Computed values

At the PBE0-D3(BJ)/SMD//B3LYP-D4 level, the breaking of the Si-Ge bond in a cluster model of SiGe, SiH2F-GeH3, on reaction with OH⁻ in the aqueous phase (microsolvated by 3 extra waters, 1 mol/L etchant, associative route) (remark: this method missed its lab check; rough, as its top isn't a saddle; ωB97M-V's barriers for Ge and SiGe are far above those from measured etch rates) shows a log10 k (Eyring, per bond, k in s⁻¹, 25 °C, 1 M etchant) of 7.3.
At the r2SCAN-D4/SMD//B3LYP-D4 level, the breaking of the Mo-O bond in a cluster model of MoO3, MoO2(OH)-OMoO2OH, on reaction with HF2⁻ in the aqueous phase (6 additional explicit water molecules, 1 M etchant, pathway in which the metal first binds the incoming group) (remark: this method missed its lab check; the change with temperature is unreliable; the metal has fewer neighbors than in many solids, so may react far more easily than its film; the metal may hold too few waters; ωB97M-V's barriers on metals are below measured ones; forms with a further bridge, which can be much lower, were left out) shows a log10 k (Eyring, per bond, k in s⁻¹, 80 °C, 1 M etchant) of 7.6.
At the r2SCAN-D4/SMD//B3LYP-D4 level, the aqueous cleavage of the Si-O bond of Si(OH)3-OH by water (helped by acetic acid) (3 further explicit waters, etchant at 1 mol/L, associative path) (remark: this method missed its lab check; the change with temperature is unreliable) shows a log10 k (Eyring, per bond, k in s⁻¹, 80 °C, 1 M etchant) of 2.7.
At the LC-ωPBE-D3(BJ)/SMD//B3LYP-D4 level, the breaking of the Si-Ge bond in a cluster model of SiGe, SiH2(GeH3)-GeH3, on reaction with OH⁻ in the aqueous phase (microsolvated by 6 extra waters, 1 mol/L etchant, associative route) (remark: this method missed its lab check; the change with temperature is unreliable; ωB97M-V's barriers for Ge and SiGe are far above those from measured etch rates) shows a log10 k (Eyring, per bond, k in s⁻¹, 80 °C, 1 M etchant) of 1.1.
According to r2SCAN-D4/SMD//B3LYP-D4, the aqueous cleavage of the Si-Ge bond of Si(OH)2-Ge on an edge of a ten-atom cage cut from silicon and capped with H, as on a (100) face, with Si elsewhere (a cluster model of SiGe) by water (in neat water with 3 additional explicit waters, associative route) (remark: this method missed its lab check; the change with temperature is unreliable; ωB97M-V's barriers for Ge and SiGe are far above those from measured etch rates) has a log10 of the Eyring rate constant per bond (s⁻¹) in pure water at 80 °C of 4.6 and a log10 of the Eyring rate constant per bond (s⁻¹) in pure water at 160 °C of 4.7.
According to r2SCAN-D4/SMD//B3LYP-D4, the HF2⁻-induced splitting of the Si–N bond of the water-solvated silicon nitride cluster SiF3-NHSi(NH2)3 (microsolvated by 3 extra waters, 1 mol/L etchant, associative route) (remark: this method missed its lab check; the change with temperature is unreliable; another path, with a much lower barrier, may be taken instead; ωB97M-V's Si-N barriers are far below those from measured etch rates) has a log10 k (Eyring, per bond, k in s⁻¹, 80 °C, 1 M etchant) of 7.2.
According to r2SCAN-D4/SMD//B3LYP-D4, the aqueous oxidation of the Ge-H bond of GeH2(GeH3)-H (a cluster model of germanium) by H2O2 with F⁻ (3 extra explicit H2O, preassociated etchant at 1 mol/L, concerted oxidation) (remark: this method missed its lab check; the change with temperature is unreliable; B3LYP-D4 and ωB97M-V disagree, so the saddle may be misplaced; ωB97M-V's barriers for Ge and SiGe are far above those from measured etch rates) has a log10 of the pseudo-first-order Eyring rate constant per bond in s⁻¹ at 80 °C and 1 mol/L preassociated etchant of -2.7.
According to LC-ωPBE-D3(BJ)/SMD//B3LYP-D4, the aqueous cleavage of the W-O bond of WO2(OH)-OWO2OH (a cluster model of WO3) by HF2⁻ (2 further explicit waters, etchant at 1 mol/L, a path on which the metal first binds the new group) (remark: this method missed its lab check; the change with temperature is unreliable; rough, as its top isn't a saddle; the metal has fewer neighbors than in many solids, so may react far more easily than its film; the metal may hold too few waters; ωB97M-V's barriers on metals are below measured ones; forms with a further bridge, which can be much lower, were left out) has a log10 k (Eyring, per bond, k in s⁻¹, 80 °C, 1 M etchant) of 7.4.
According to PBE0-D3(BJ)/SMD//B3LYP-D4, aqueous H2SO5 oxidation of Si(OH)2F-CH2SiH3 at its Si-C bond (cluster model of SiC or SiCO) (+3 explicit H2O, [preassociated etchant] = 1 M, stepwise oxidation) (remark: this method missed its lab check; the change with temperature is unreliable) has a log10 of the pseudo-first-order Eyring rate constant per bond in s⁻¹ at 80 °C and 1 mol/L preassociated etchant of -6.3 and a log10 of the pseudo-first-order Eyring rate constant per bond in s⁻¹ at 130 °C and 1 mol/L preassociated etchant of -5.3.
According to ωB97M-V/C-PCM//B3LYP-D4, the aqueous cleavage of the Si-O bond of Si(OH)2F-OSiH3 (a cluster model of SiO2) by H3PO4 (4 further explicit waters, etchant at 1 mol/L, associative path) (remark: this method missed its lab check; the change with temperature is unreliable) has a log10 k (Eyring, per bond, k in s⁻¹, 80 °C, 1 M etchant) of 0.4 and a log10 k (Eyring, per bond, k in s⁻¹, 160 °C, 1 M etchant) of 0.8.
According to r2SCAN-D4/SMD//B3LYP-D4, cleavage of the Si–N bond of the Si(NH2)2-NH unit of cyclic Si(NH2)2NH(SiH2NH)3, a cluster model of Si3N4, by F⁻ in aqueous solution (microsolvated by 3 extra waters, 1 mol/L etchant, associative route) (remark: this method missed its lab check; the change with temperature is unreliable; ωB97M-V's Si-N barriers are far below those from measured etch rates) has a log10 k (Eyring, per bond, k in s⁻¹, 80 °C, 1 M etchant) of 0.0.
At the ωB97M-V/C-PCM//B3LYP-D4 level, water-induced Si–Ge bond scission in aqueous Si(GeH3)(OH)2-GeH3 (a molecular model of SiGe) (in neat water with 3 additional explicit waters, associative route) (remark: this method missed its lab check; the change with temperature is unreliable; ωB97M-V's barriers for Ge and SiGe are far above those from measured etch rates) shows a log10 of the Eyring rate constant per bond (s⁻¹) in pure water at 80 °C of 0.1 and a log10 of the Eyring rate constant per bond (s⁻¹) in pure water at 160 °C of 0.9.
At the r2SCAN-D4/SMD//B3LYP-D4 level, water attack on the Ge-H bond of the GeH2(GeH3)-H cluster (model for Ge), aided by H3PO4, in aqueous solution (direct reaction in 1 M etchant without forming an adduct, 3 extra explicit solvent waters) (remark: this method missed its lab check; the change with temperature is unreliable; ωB97M-V's barriers for Ge and SiGe are far above those from measured etch rates) shows a log10 k (Eyring, per bond, k in s⁻¹, 80 °C, 1 M etchant) of -9.2 and a log10 k (Eyring, per bond, k in s⁻¹, 160 °C, 1 M etchant) of -6.8.